DFT results

Compound  Case  Functional  Remark  Result
gas-phase dissociative electron attachment e⁻ + SiH2(OMe) → SiH2⁻ + OCH3  -  r2SCAN-D4//ωB97X-D3(BJ)  not checked against measurements  thermochemical threshold at 0 K 2.46 eV
H₂O adsorbed at the bare TiN(111) surface terminated by Ti atoms  undissociated, 1.08 molecules/nm²  RPBE  the same calculation in r2SCAN+rVV10 missed its lab check; the slab's magnetism is unchecked; at best metastable, as a reacted form is lower in r2SCAN+rVV10  E_ads (negative for stable adsorption) -0.47 eV